We ran r²SCAN on As2 Ca1 Mg2 (No. 164) and found that its slope of Eg(T) at T = 300 K is -0.17 meV/K, its zero-point renormalization of the band gap is -64 meV, its ΔEg at 300 K relative to the static-lattice gap is -91 meV, its thermal shift of the energy gap on going from 0 to 300 K is -27 meV and its average high-frequency dielectric constant ε∞ is 7.70. When ordered MgTe0.5Se0.5 (No. 122) is calculated with r2SCAN and r2SCAN+rVV10 (remark: signs depend on the cell's orientation), the Pockels tensor component r63 is 0.59 pm/V and the Pockels tensor component r41 is 0.59 pm/V.